Computed values

When ReO3-type WO3 (+1.5% (110) biaxial strain, out-of-plane dimension fixed) is calculated with SevenNet-0 (machine-learned potential), the energy relative to the unstrained structure is 10.08 meV atom⁻¹ and the ⟨σ∥⟩ (tension positive) is 7.239 GPa.

We ran PET-OMat-S (machine-learned potential) on an ultrathin sheet of Hf6S10TeSe (biaxially strained in plane by +3%) and found that its energy relative to the unstrained structure is 18.66 meV atom⁻¹ and its mean in-plane stress (σxx + σyy)/2 (negative in compression) is 2.393 N/m.

We ran DFT-PBEsol on Ba3ZrTi2O9 (space group Cmm2) (+1.6% biaxial strain in the (100) plane) and found that its energy relative to the unstrained structure is 5.554 meV atom⁻¹ and its ⟨σ∥⟩ (tension positive) is 4.236 GPa.

We ran SevenNet-0 (machine-learned potential) on monoclinic Bi4AsO4Br (space group C2/m) (-2% axial strain in the [100] direction) and found that its energy relative to the unstrained structure is 1.577 meV atom⁻¹ and its uniaxial stress (tension positive) is -1.242 GPa.

We ran SevenNet-l3i5 (machine-learned potential) on rock-salt TiN (space group Fm-3m) (+1.2% biaxial strain in the (001) plane) and found that its energy relative to the unstrained structure is 4.569 meV atom⁻¹ and its ⟨σ∥⟩ (tension positive) is 6.228 GPa.

We ran PET-OMat-S (machine-learned potential) on monoclinic VCo2NiSi2 (space group P2_1/m) (+1% axial strain in the [001] direction) and found that its energy relative to the unstrained structure is 0.782 meV atom⁻¹ and its uniaxial stress (tension positive) is 2.194 GPa.

We ran DFT-PBE on rhombohedral PbB2GeO6 (space group R-3) ((0001) biaxial strain, ε = +1.5%) and found that its energy relative to the unstrained structure is 3.990 meV atom⁻¹ and its ⟨σ∥⟩ (tension positive) is 3.757 GPa.

We ran PET-OMat-S+D3(BJ) (machine-learned potential) on rhombohedral Cs4MnAs2Cl12 (space group R-3m) (-1.5% axial strain in the [1-100] direction) and found that its energy relative to the unstrained structure is 0.556 meV atom⁻¹ and its uniaxial stress (tension positive) is -0.417 GPa.

We ran DFT-PBEsol on wurtzite GaN (space group P63mc) (-1.5% uniaxial strain along [0001], other dimensions held) and found that its energy relative to the unstrained structure is 3.739 meV atom⁻¹.

When rhombohedral SnSi6C7 (space group R3m) (+1.2% axial strain in the [0001] direction) is calculated with PET-MAD-S 1.6+D3(BJ) (machine-learned potential), the energy relative to the unstrained structure is 2.294 meV atom⁻¹ and the uniaxial stress (tension positive) is 5.548 GPa.

We ran DFT (LDA) on trigonal Zn2SSe (space group P3m1) ((0001) biaxial strain, ε = +0.75%) and found that its energy relative to the unstrained structure is 0.925 meV atom⁻¹ and its ⟨σ∥⟩ (tension positive) is 1.128 GPa.

We ran PET-OMAD-S+D3(BJ) (machine-learned potential) on tetragonal BaO2 ([001]–[100] shear strain: +3.6%) and found that its energy relative to the unstrained structure is 1.797 meV atom⁻¹ and its tangential stress is 1.019 GPa.